{"compound": "bilayer of α-In2Se3-type Al2Te3 (fourfold side down) with its upper layer shifted 5/12 of the cell's long diagonal from AbBcA AbBcA stacking", "system": "sites lettered from the bottom, anions in capitals, AbBcA BcCaB is at 1/3", "method": "r²SCAN+rVV10", "remark": "not checked against measurements; rough, as the gap is nearly or fully closed", "energy relative to AbBcA BcCaB stacking [meV per unit cell]": 10.23, "interlayer spacing between the facing atomic planes [Å]": 3.613, "electrostatic potential step (vacuum above minus below) [mV]": -2527.9}